With optB88-vdW//r²SCAN+rVV10, we obtain for the reaction Ru(C6H6)(chd) → C12H13Ru* + H* (by C-H scission; Ru(C6H6)(chd) = (benzene)(1,3-cyclohexadiene)ruthenium) at a full inhibitor layer of bis(dimethylamino)dimethylsilane (bound by SiMe2(NMe2)2 → SiC6H17N2* + ½ H2; 1.9 per nm²) on bare Ru(0001) slab (1.57 nm² cell) (remark: not checked against measurements; the inhibitors move aside, over an unknown barrier) a reaction energy (from the separated reactants to the adsorbed products) of -0.37 eV.

With rev-vdW-DF2, we obtain for the reaction CHCHCC* → C2H2* + C2* on Mo(110) (remark: not checked against measurements) a reaction energy (each species adsorbed separately) of -1.10 eV.